{"compound": "m-zirconium(IV) oxide", "system": "chlorine-carbon pair (Cl_O–C_O), charge 0, spin 1/2, on the O site with 4 Zr at a mean 2.21 Å and the O site with 3 Zr at a mean 2.09 Å, about C1 symmetry, nucleus: Zr with 6 O at 2.09 to 2.23 Å, 1 C at 2.27 Å and 1 Cl at 3.24 Å, 2.27 Å from the atom with the most spin", "method": "HSE06", "remark": "this charge is never the stable one; the isotropic part is numerically unsure by about 3 MHz; the isotropic part lacks core polarization", "principal ⁹¹Zr hyperfine value (smallest in size) [MHz]": 5.33, "principal ⁹¹Zr hyperfine value (middle in size) [MHz]": 8.86, "principal ⁹¹Zr hyperfine value (largest in size) [MHz]": 9.26}
{"compound": "hafnium zirconate", "space_group": "Pc", "system": "yttrium-magnesium pair (Y_Hf–Mg_Hf), polar orthorhombic phase, Hf and Zr in alternate (001) planes, charge 0, spin 1/2, about C1 symmetry, nucleus: Zr with 7 O at 2.05 to 2.27 Å, 2.09 Å from the atom with the most spin", "method": "HSE06", "remark": "a lower, rearranged state exists; the isotropic part is numerically unsure by about 3 MHz; the isotropic part lacks core polarization", "principal ⁹¹Zr hyperfine value (smallest in size) [MHz]": 13.2, "principal ⁹¹Zr hyperfine value (middle in size) [MHz]": 13.9, "principal ⁹¹Zr hyperfine value (largest in size) [MHz]": 14.9}